DD-r²SCANH gives CdMg4S4Se (I-4m2) a theoretical VBM–CBM gap of 4.57 eV.

AM05+SOC predicts that SrIrFeB2 (I-4m2) has a theoretical VBM–CBM gap of 0.00 eV.

LDA predicts that Ag3VS3Se (R3m) has a theoretical VBM–CBM gap of 0.70 eV.

mTASK predicts that delafossite CuAlO2 (R-3m) (-2% biaxial strain in the (11-20) plane) has a theoretical VBM–CBM gap of 2.86 eV.

GGA-PBEsol gives Ga3BN2P2 (Pm) a theoretical VBM–CBM gap of 0.00 eV.

HSE06 gives MoRu5Si4 (P4/mmm) a theoretical VBM–CBM gap of 0.00 eV.

SCAN0 predicts that ZrPdSn (F-43m) has a theoretical VBM–CBM gap of 1.48 eV.

HSE06 predicts that FrNaHgS2 (I-4m2) has a theoretical VBM–CBM gap of 1.67 eV.

HSE06 gives Mg2CdHgZn2Te6 (P2) ((001)-plane biaxial strain: +2.4%, cell clamped out of plane) a theoretical VBM–CBM gap of 0.93 eV.

HSE06 gives LaAuSe2 (Pnnm) (lattice parameters set to LaAuS2 values) a theoretical VBM–CBM gap of 1.90 eV.

HISS gives Rb2CaMgF6 (Fm-3m) (at 4.5 GPa) a theoretical VBM–CBM gap of 10.82 eV.

Experimentally, unstrained La2O3 (P-3m1) has a band gap of 6.0 eV (approximate). DD-RSH-CAM gives hexagonal lanthanum oxide (uniaxial [1-100] strain of +2%, laterally clamped) a theoretical VBM–CBM gap of 6.22 eV.